1. AlSb in F-43m, Mo_Al defect: HSE06 nearest-neighbour Mo–Sb distance, charge state +1 2.68 Å, Δr(Mo) from the lattice site, q = +1 0.12 Å, nearest-neighbour Mo–Sb distance, charge state 0 2.70 Å, Δr(Mo) from the lattice site, q = 0 0.08 Å, nearest-neighbour Mo–Sb distance, charge state -1 2.71 Å, Δr(Mo) from the lattice site, q = -1 0.01 Å